Computed values

Y2NiFeO6 (space group P21/c) by r2SCAN -> energy change from FM to the most stable non-FM ordering -31 meV per magnetic atom
PbSO3 (space group Pnma) by r2SCAN+rVV10 -> enthalpy of formation -1.45 eV per atom; vs measured: formation enthalpy -657 kJ/mol (298.15 K)
YScSb (space group P4/nmm) by PBE -> highest magnetic moment on any atom 0.22 Bohr magnetons, magnetization 0.04 T, absolute value of the spin polarization at E_F 24 %, energy change from FM to the most stable non-FM ordering 1 meV per magnetic atom
ordered BaHf0.5Zr0.5O3 (space group Fm-3m) by HSE06 -> magnetization M 0.00 μB/atom
CaTc2 (space group P63/mmc) by r2SCAN -> magnetization M 0.00 μB/atom
Nd3C18Se2F5 (space group P1) by r2SCAN+rVV10 -> enthalpy of formation -1.28 eV per atom
BiOI (space group Cmcm) by r2SCAN+rVV10 -> magnetization M 0.00 μB/atom
NaCuZrS3 (space group Cmcm) by PBE -> volume 19.9 A^3/atom